{"formula": "CrV3O7", "sg": "P-1", "xc": "r2SCAN+U fit to orders", "θCW (fit to energies of magnetic configurations) [K]": 81, "mean-field TC from exchange constants fitted to the energies of magnetic configurations [K]": 198}
{"formula": "monoclinic Au2 Cr1 S4 Sc1", "sg": "C2/c", "case": "transition: Néel", "xc": "r2SCAN fit to orders", "θCW (fit to energies of magnetic configurations) [K]": 51}